Simulation summary

At the r2SCAN meta-GGA level, Sc2Cr2C3 in C2/m shows a bare Drude plasma energy of 2.06 eV, a lowest principal unscreened plasma frequency of 1.48 eV, a lowest plasmon energy of 12.06 eV, an α_s (opaque sample) of 49 %, a fraction of daylight transmitted by a 10-nm-thick film of 24 % and a hyperbolic spectral bandwidth Δ(ħω) of 0.00 eV.